DFT results

Task: estimate the LDA result for orthorhombic Si₂GeC (space group No. 40) (remark: doubtful: it includes the strain energy of another functional's geometry).
Answer: energy of mixing from SiGe and SiC in the Ama2 structure -130.1 meV/atom